Computed values

Q: What does r2SCAN give for Co substituting for Fe in Nb2Fe (I4/mcm) (1 in 8)?
A: The substitution energy is -0.67 eV.